Simulation summary

optB88-vdW//rev-vdW-DF2 run on atomic B adsorbed on Rh(211) precovered with 11.2 B per nm², 1.78 nm² cell (remark: the same calculation in rev-vdW-DF2 missed its lab check on clean surfaces; the clean surface's cell may differ in width) finished: weakening of adsorption relative to the clean surface (positive if weaker) = 0.85 eV
r²SCAN+rVV10//rev-vdW-DF2 run on NH₂ on Cp-precovered Mo(321) (2.4 Cp/nm²), 1.67 nm² cell (remark: the same calculation in rev-vdW-DF2 missed its lab check on clean surfaces; the layer rearranges into a lower form than its reference; the clean surface's cell may differ in width) finished: weakening of adsorption relative to the clean surface (positive if weaker) = 0.33 eV
RPBE//rev-vdW-DF2 run on NH₂ adsorbed on Ru(0001) precovered with 3.1 Me-amd per nm², 1.59 nm² cell, Me-amd: N,N'-dimethylacetamidinate (remark: the same calculation in rev-vdW-DF2 missed its lab check on clean surfaces; the clean surface's cell may differ in width) finished: weakening of adsorption relative to the clean surface (positive if weaker) = 0.46 eV
optB88-vdW//rev-vdW-DF2 run on HCOO on Cp-precovered Ir(211) (1.6 Cp/nm²), 1.82 nm² cell (remark: the same calculation in rev-vdW-DF2 missed its lab check on clean surfaces; the clean surface's cell may differ in width) finished: weakening of adsorption relative to the clean surface (positive if weaker) = 0.01 eV
RPBE//rev-vdW-DF2 run on Ni(dmap)2 adsorbed on Al/Ni-terminated NiAl(110) precovered with 21.9 Ni per nm², 1.64 nm² cell, dmap: 1-dimethylamino-2-propoxide (remark: the same calculation in rev-vdW-DF2 missed its lab check on clean surfaces; may include the slab's own magnetism; it binds differently on the clean surface) finished: weakening of adsorption relative to the clean surface (positive if weaker) = -0.22 eV
optB88-vdW//rev-vdW-DF2 run on SiH3SiHSiH3 adsorbed on Ni/Si-terminated NiSi(111) precovered with 1.9 (EtCp) per nm², 1.54 nm² cell (remark: the same calculation in rev-vdW-DF2 missed its lab check on clean surfaces; the clean surface's cell may differ in width) finished: weakening of adsorption relative to the clean surface (positive if weaker) = -0.11 eV
rev-vdW-DF2 run on Si₂H₆* on Si-terminated NbSi₂(101̄2) precovered by CH₃O* at 7.8 nm⁻², 1.53 nm² cell (remark: this method missed its lab check on clean surfaces; the surface itself rearranges; an adsorbed state may be short-lived; it may split as it lands; it binds differently on the clean surface) finished: weakening of adsorption relative to the clean surface (positive if weaker) = 0.70 eV
r²SCAN+rVV10//rev-vdW-DF2 run on MoO₂Br₂* on Si-terminated Mo₃Si(110) precovered by N(CH₃)₂* at 3.7 nm⁻², 1.35 nm² cell (remark: the same calculation in rev-vdW-DF2 missed its lab check on clean surfaces; the layer rearranges into a higher form than its reference, and a lower one may exist; it may split as it lands; the search may have missed a lower arrangement of the layer) finished: weakening of adsorption relative to the clean surface (positive if weaker) = 0.43 eV
rev-vdW-DF2 run on SiH2Cl2 adsorbed on Ru/Si-terminated CsCl-type RuSi(110) precovered with 3.1 PF3 per nm², 0.97 nm² cell (remark: this method missed its lab check on clean surfaces; it may split as it lands; an adsorbed state may be short-lived) finished: weakening of adsorption relative to the clean surface (positive if weaker) = 0.44 eV
r²SCAN+rVV10//rev-vdW-DF2 run on AlH(CH3) adsorbed on Al-terminated θ-CuAl2(001) precovered with 2.2 dmap per nm², 1.83 nm² cell, dmap: 1-dimethylamino-2-propoxide (remark: the same calculation in rev-vdW-DF2 missed its lab check on clean surfaces; the surface itself rearranges; the clean surface's cell may differ in width) finished: weakening of adsorption relative to the clean surface (positive if weaker) = -0.17 eV
rev-vdW-DF2 run on Si₂H₆ surface species on the silicon termination of C54-TiSi₂(111) with CH₃ preadsorbed at an areal density of 10.3 nm⁻², 1.36 nm² cell (remark: this method missed its lab check on clean surfaces; the surface itself rearranges; the layer rearranges into a lower form than its reference; an adsorbed state may be short-lived; the layer has a lower arrangement that the search missed; may include a further rebuilding of the surface; it binds differently on the clean surface) finished: weakening of adsorption relative to the clean surface (positive if weaker) = 0.27 eV
RPBE//rev-vdW-DF2 run on TaI5 adsorbed on Si-terminated TaSi2(10-12) precovered with 7.9 Cl per nm², 1.53 nm² cell (remark: the same calculation in rev-vdW-DF2 missed its lab check on clean surfaces; the surface itself rearranges; the layer rearranges into a lower form than its reference; an adsorbed state may be short-lived; may include a further rebuilding of the surface; the clean surface was searched harder than the layer; it binds differently on the clean surface) finished: weakening of adsorption relative to the clean surface (positive if weaker) = 1.22 eV